Calculated properties

Formula; Space group; System; Functional; Remark; Result
Co4PtAl5; P4/mmm, #123; neutral Al vacancy defect (Vac(Al)) (site 1 of 3), 40-atom cell; SOGGA; -; DOS near EF (about ±0.4 eV) 0.499 states/eV per atom
strontium diiodide (SrI2); R-3m, #166; Se atom occupying an I lattice site (Se(I)) (site 2 of 2), 1 in 16; HSE06+D3; doubtful: two programs disagree under rVV10; max. atomic spin moment ms 0.510 μB
ZrTiN; C2/m, #12; -; DFT-PBEsol; -; DOS near EF (about ±0.4 eV) 0.719 states/eV per atom
FrAuI2Cl; I4/mmm, #139; -; r2SCAN+D4; -; reciprocal of the direction-averaged inverse hole effective mass 0.270 m_0